hydroxylated monoclinic HfO2(-111), with 2.3 terminal OH and 2.3 bridging OH per nm², after replacing 3.1 OH per nm² by F (A = 1.31 nm² per surface cell) was studied in rev-vdW-DF2//r²SCAN+rVV10, where its shift of the vacuum level from the unmodified surface (against the potential deep in the slab) equals 0.57 eV.